Calculations on cubic SrNi3P3 in Pm-3n with r2SCAN yield a permittivity at 633 nm (ε1) of -15 and a permittivity at 633 nm (ε2) of 11.